First-principles data

We ran AM05 on SSeTe2Zn4 [C2] (C2 ordering) and found that its electron effective mass is 0.11 electron masses. When Al2CoRu [P4/mmm] (+2.25% shear, axes [110] and [001]) is calculated with LDA, the computed band gap is 0.00 eV. When BeCd2SeTe2 [P3m1] is calculated with revPBE+D3(BJ), the formation energy is -0.20 eV per atom. When Al2Tl [P-3m1] is calculated with GGA-PBE (remark: without LO-TO splitting), the highest zone-center phonon is 236 cm⁻¹. When Ge7Pb [Pmm2] is calculated with LAK, the density of states within about 0.4 eV of the Fermi level is 0.066 states/eV per atom. We ran SevenNet-l3i5+D3(BJ) (machine-learned potential) on HgSe2Zn [R3m] and found that its volume is 26.0 Å³ per atom. When rhombohedral Sb (under biaxial strain of +1% in the (0001) plane) is calculated with MACE-MPA-0 (machine-learned potential), the energy relative to the unstrained cell is 1.235 meV/atom and the mean in-plane stress, positive in tension is 0.614 GPa. When GaAl2N3 [P3m1] (+1% uniaxial strain along [0001]) is calculated with r2SCAN+D3(BJ), the electron effective mass is 0.26 electron masses.